Compound	Symmetry	Case	Method	Remark	Result
short-circuited Re(0001)/wurtzite Al0.67Sc0.33N(0001)/Re(0001) capacitor	-	8 cation planes thick, ordered alloy with zigzag chains of the rarer cation, hcp Re strained to fit the film, abrupt single-domain model, planes counted from the interface that the polarization points away from	r2SCAN+rVV10	not checked against measurements	mean cation Bader charge in cation plane 1 2.19 e; mean cation Bader charge in cation plane 2 2.23 e; mean cation Bader charge in cation plane 3 2.23 e; mean cation Bader charge in cation plane 4 2.23 e; mean cation Bader charge in cation plane 5 2.23 e; mean cation Bader charge in cation plane 6 2.23 e
(31-42)-twin boundary in A3-structured Ru	-	-	RPBE	the same calculation in r2SCAN missed its lab check	grain boundary energy 1.883 J/m²
a Si dangling bond (backed by two Si and one O) near the interface of La-doped HfO2/SiO2 on Si(001)	-	0.4 Å into the Si from interface 4, the lower (001) face of Si against SiO2	TASK	one site in one model; shallow levels aren't counted	stable charge with the Fermi level at the VBM of Si 0.00 e; stable charge with the Fermi level at the CBM of Si -1 e
wurtzite-type GaN with scandium substituted on 41.7% of the cation sites	-	(0001) film, equibiaxial strain -1%, one SQS realization (Ga28Sc20N48), single polarization domain	DFT-PBEsol	not checked against measurements	piezoelectric constant e33 1.55 C/m²; piezoelectric constant e31 -0.59 C/m²; piezoelectric constant e15 -0.30 C/m²; piezoelectric constant e31,f of a clamped film -1.49 C/m²
(22-43) twin interface in WC with the WC-type structure	-	-	RPBE	not checked against measurements	grain boundary energy 3.921 J/m²
Pd2LaSb2	P4/nmm	r2SCAN-relaxed structure	r2SCAN with spin–orbit coupling + Boltzmann transport with a constant mean free path	the same calculation in r2SCAN missed its lab check	ordinary weak-field Hall coefficient at 295 K (negative if electron-like) (field along a) 4.17 ×10⁻¹⁰ m³/C; ordinary weak-field Hall coefficient at 295 K (negative if electron-like) (field along c) -0.800 ×10⁻¹⁰ m³/C; ordinary weak-field Hall coefficient at 295 K (negative if electron-like) (averaged over directions) 2.52 ×10⁻¹⁰ m³/C
InGaZnO4	P2/m	Ir on Ga's site, Ga and Zn ordered in rows, charge +2, atom: O with 1 Ir at 1.84 Å, 2 Zn at 2.08 to 2.09 Å and 1 Ga at 2.39 Å, 1.8 Å from the defect	PBEsol ΔSCF on r2SCAN geometries	such values missed their lab check; less sure, as charge may have moved towards the hole	core-level O 1s binding-energy shift (relative to the same site in the perfect crystal) 1.74 eV; core-level O 1s binding-energy shift (relative to the mean over O's sites in the perfect crystal) 1.84 eV
Pt2CuIn	P4/mmm	-	r2SCAN + Boltzmann transport with electron-phonon scattering	this method missed its lab check on Hall coefficients for a constant mean free path	ordinary weak-field Hall coefficient at 295 K (negative if electron-like) (field along a) 2.80 ×10⁻¹⁰ m³/C; ordinary weak-field Hall coefficient at 295 K (negative if electron-like) (field along c) 7.86 ×10⁻¹⁰ m³/C; ordinary weak-field Hall coefficient at 295 K (negative if electron-like) (averaged over directions) 4.49 ×10⁻¹⁰ m³/C; phonon-limited Hall mobility at 295 K (from the means over directions) 62 cm²/(V s)
AlN in the zinc blende structure with calcium occupying 4.17% of the cation sites and oxygen 4.17% of the anion sites	-	fully relaxed, single Al46Ca2N46O2 SQS	DFT (r2SCAN)	not checked against measurements	energy relative to the wurtzite phase 56.3 meV per formula unit
a-GaZnO (Ga:Zn = 1:2)	-	Ga atom (with a share of the trapped electrons; neighbours O at 1.89, 1.94 and 1.97 Å; nearest metal Zn at 2.36 Å; 2.51 Å from the defect) at interstitial H (charge -1; as a hydroxyl; nearest metals Ga at 2.3 Å, Ga at 2.5 Å, Ga at 2.6 Å, Zn at 3.1 Å and Zn at 3.1 Å)	HSE06 on r2SCAN geometries	such values missed their lab check; a learned potential made the glass; metals trap two of the electrons, and in HSE06 such forms are almost never as stable as charge +1	quadrupole coupling C_Q of ⁷¹Ga -26.8 MHz; field-gradient asymmetry η 0.32
NH3-mediated Si–O bond scission in the SiO2 model cluster Si(OSiH3)F2-OSiH3 in water	-	plus 3 explicit H2O, etchant conc. 1 M, proceeding associatively	ωB97M-V/C-PCM//B3LYP-D4	this method missed its lab check	Gibbs energy of the third intermediate relative to the separated reactants (adduct, 25 °C) 46.2 kJ/mol; Gibbs energy of the fourth transition state relative to the separated reactants (Si-O breaks, 25 °C) 50.6 kJ/mol; Gibbs energy of the product complex relative to the separated reactants (25 °C) 28.8 kJ/mol
monoclinic (P21/c) Hf0.5Zr0.5O2 with Sr on 6.25% of the cation sites and compensating vacancies on 3.12% of the O sites	-	clamped to the polar phase's (001) plane at 0% biaxial strain, in its own lowest orientation, one quasi-random Hf15Zr15Sr2O62 cell	r2SCAN+rVV10	-	effective coordination number of Sr 5.6; mean bond length of Sr 2.415 Å; effective coordination number of Hf 6.6; mean bond length of Hf 2.121 Å; effective coordination number of Zr 6.5; mean bond length of Zr 2.133 Å
anatase TiO2	I41/amd	Fe replacing Ti, charge -2, spin 2, about D2d symmetry, nucleus: Ti with 6 O at 1.83 to 2.00 Å, 3.75 Å from the atom with the most spin, mean of 4 alike	PBEsol on HSE06 geometries	-	net spin on the atom (in its Voronoi cell) 0.009 electrons
wurtzite AlN alloyed with Zn and Si at 16.7% and 16.7% of the cation sites, respectively	-	(0001) growth plane, 0% biaxial strain, disorder represented by a single quasi-random Al32Zn8Si8N48 supercell	r2SCAN+rVV10	-	mean Born effective charge of N (perpendicular to c) -2.54 e; mean Born effective charge of N (along c) -2.68 e
a 2-atom Ta cluster on bare monoclinic HfO2(-111)	-	lowest flat-lying form	r2SCAN+rVV10	-	shortest Ta-Ta distance within the cluster 2.42 Å; shortest distance to a surface O atom 2.03 Å; net Bader charge on the cluster 0.73 e; net Hirshfeld spin moment on the cluster 0.4 μB; adhesion energy against the free cluster frozen in this shape (positive if bound) 5.98 eV
α-cristobalite SiO2(101) with single silanols (one OH per surface Si) at 4.9 per nm²	-	reaction O-H* + HfCp(NMe2)3 → O-Hf(C5H5)(NMe2)2* + HNMe2 (first ligand exchange), surface cell area 1.63 nm²	rev-vdW-DF2//r2SCAN+rVV10	not checked against measurements	adsorption energy before reaction (negative if bound) -0.96 eV; reaction energy (from the separated reactants to the separated products) -1.38 eV; reaction energy (from the separated reactants to the separated products, at the best site found) -1.65 eV; reaction energy (from the separated reactants to the adsorbed products, before desorption) -1.97 eV; desorption energy of the gaseous product 0.59 eV
amorphous In-Ga-Zn-O (In:Ga:Zn = 2:2:1)	-	O atom (bonded to 1 In and 2 Ga; 2.80 Å from the defect) at interstitial H (charge -1; as H on metal; nearest metals In at 1.9 Å, In at 2.0 Å, Ga at 2.8 Å, Ga at 3.0 Å and In at 3.3 Å)	DFT (r2SCAN)	not checked against measurements; a learned potential made the glass; usually not the lowest form at this charge; without the cell's charged background, about 0.2 eV higher per unit of positive charge; with the core hole its sign may differ	initial-state O 1s binding-energy shift (relative to its element's mean in the defect-free film) -0.11 eV; initial-state O 1s binding-energy shift (relative to the same atom without the defect) -0.10 eV
saddle point on the gas-phase reaction path from SiCl3(CH2CH2CH3) + Si(OH)2(OSiH3)2 to Si(OH)(OSiH3)2(OSiCl2(CH2CH2CH3)) + HCl	-	singlet path; second reactant: a molecular model of a geminal silanol; surface modeled: silica	ωB97X-D3(BJ)	-	Si-Cl distance (breaking bond) 2.55 Å; Si-Cl Mayer bond order (breaking bond) 0.54; H-O distance (breaking bond) 1.06 Å; H-O Mayer bond order (breaking bond) 0.63; Si-O distance (forming bond) 1.75 Å; Si-O Mayer bond order (forming bond) 0.87
In2O3(111) (bixbyite, Ia-3, fluorinated surface, 3.4 F/nm²)	-	reaction In* + 3 F* + 2 HCOOH(g) → In vacancy + InF(HCOO)2(g) + 2 HF(g) at a top In atom (originally bonded to 3 O and 3 F), surface unit cell of 1.78 nm²	HSE06-D3(BJ)//r2SCAN+rVV10	r2SCAN+rVV10 missed its lab check on which materials etch	overall reaction energy per atom removed 5.13 eV
the second transition state in the aqueous cleavage of the Si-N bond of Si(NHSiH3)2(OH)-NHSiH3 (a cluster model of silicon nitride) by acid hydrolysis with H3O⁺	-	3 further explicit waters, etchant at 1 mol/L, associative path; at this point: Si-N breaks	B3LYP-D4/C-PCM	-	Si-N distance (bond to the leaving group) 2.552 Å; magnitude of the imaginary frequency 146 cm-1
beta-Ta2H	C222	r2SCAN structure, axes a < b < c	r2SCAN + Boltzmann transport with a constant mean free path	this method missed its lab check	ordinary weak-field Hall coefficient at 295 K (negative if electron-like) (field along a) 2.71 ×10⁻¹⁰ m³/C; ordinary weak-field Hall coefficient at 295 K (negative if electron-like) (field along b) 1.57 ×10⁻¹⁰ m³/C; ordinary weak-field Hall coefficient at 295 K (negative if electron-like) (field along c) 0.979 ×10⁻¹⁰ m³/C; ordinary weak-field Hall coefficient at 295 K (negative if electron-like) (averaged over directions) 1.75 ×10⁻¹⁰ m³/C
amorphous In-Ga-Zn-O (In:Ga:Zn = 4:2:3)	-	O atom (bonded to 2 Ga and 2 Zn; 3.75 Å from the defect) at an O vacancy (charge +2; the missing O was bonded to 2 In, 1 Ga and 1 Zn; nearest metals Ga at 2.0 Å, In at 2.1 Å, In at 2.5 Å, Zn at 2.6 Å and Zn at 3.2 Å)	DFT (r2SCAN)	not checked against measurements; a learned potential made the glass; without the cell's charged background, about 0.2 eV higher per unit of positive charge; with the core hole its sign may differ	initial-state O 1s binding-energy shift (relative to its element's mean in the defect-free film) 0.45 eV; initial-state O 1s binding-energy shift (relative to the same atom without the defect) 0.04 eV
wurtzite GaN alloyed with Mg and Ti at 25% and 25% of the cation sites, respectively	-	fully relaxed, one Ga24Mg12Ti12N48 SQS, lowest unconstrained polarization switching pathway found for 48 f.u.	HSE06 on r2SCAN+rVV10 geometries	not checked against measurements	switching barrier 75.6 meV per formula unit
isolated neutral Ag–Ta diatomic system	-	ΔE = E_pair − ΣE_atom, lowest electronic state identified	scalar-relativistic CCSD(T)	not checked against measurements	interaction energy (0.9 Å apart) 397.6 eV; interaction energy (1 Å apart) 242.5 eV
polar orthorhombic (Pca21) HfO2 with Be on 3.12% of the cation sites and compensating vacancies on 1.56% of the O sites	-	(111) film at 0% biaxial strain, one quasi-random Hf31BeO63 cell	r2SCAN+rVV10	-	volume per cation site 33.09 Å³; mean polar displacement of the anions from their fluorite sites 0.268 Å; mean in-plane stress (positive if tensile) -0.3 GPa
gas-phase reaction Al(CH3O)I2 → AlHI2 + HCHO	-	-	RPBE//PBE0-D3(BJ)	not checked against measurements	reaction enthalpy at 298 K 177.3 kJ/mol
cubic InP	F-43m	P-site vacancy, spin state with total moment 1 μB for defect charge 0 and 0 μB for defect charge -1	hybrid DFT (HSE06)	one charge is never the lowest (negative U); such values missed their lab check	relaxation energy (charge 0, from the geometry of charge -1) 0.37 eV; Huang Rhys factor (charge 0, from the geometry of charge -1) 40; effective phonon energy (charge 0, along the 0/-1 configuration coordinate) 9 meV; relaxation energy (charge -1, from the geometry of charge 0) 0.45 eV; Huang Rhys factor (charge -1, from the geometry of charge 0) 36; effective phonon energy (charge -1, along the 0/-1 configuration coordinate) 12 meV
Rh/Rh(111), single adatom at an A-type step with alternating Rh and Ta edge atoms	-	-	transition-state theory on RPBE with PBEsol's prefactor	the same calculation in r2SCAN+rVV10 missed its lab check on barriers; the added element's arrangement is assumed; the prefactor is assumed, and may be tenfold off	rate per path of descending the step by exchange (25 °C) 600 s⁻¹; rate per path of descending the step by exchange (100 °C) 50000 s⁻¹; rate per path of descending the step by exchange (250 °C) 7.8e+06 s⁻¹; rate per path of descending the step by exchange (400 °C) 1.3e+08 s⁻¹
oxygen vacancy near the a-Al2O3/a-InGaZnO4 interface	-	a-InGaZnO4 side, 6.4 Å from interface 1, local coordination 2 In + 2 Zn	hybrid DFT (HSE06)	one site in one model; one charge is only metastable; the glass itself may hold the carrier; the defect moves or rebonds away from this site; not converged with the cell's size; a lower structure may be missing; this method missed its lab check; includes rebonding	mass-weighted displacement ΔQ between the charge states (+2/0) 18.5 amu^½ Å
an isolated pair of neutral La and Os atoms	-	lowest electronic state found, positive if the Os end is positive	scalar-relativistic r2SCAN	-	dipole moment (0.9 Å apart) 1.51 D; dipole moment (1 Å apart) -0.51 D; dipole moment (1.1 Å apart) -2.38 D; dipole moment (1.2 Å apart) -3.79 D; dipole moment (1.3 Å apart) -4.63 D; dipole moment (1.4 Å apart) -5.12 D
reaction Al(EtCp)I* → AlI* + (EtCp)* on Al/Ni-terminated NiAl(110)	-	-	rev-vdW-DF2	this method puts whole depositions too far uphill	reaction energy (each species adsorbed separately) 0.28 eV
GaAs (F-43m) with Be replacing 3.7% of the Ga atoms (8.1×10²⁰ cm⁻³)	-	neutral dopants on a regular lattice, r2SCAN cell of the dopant-free crystal, SOC off	LAK on r2SCAN geometries	not checked against measurements	number of free holes per dopant 1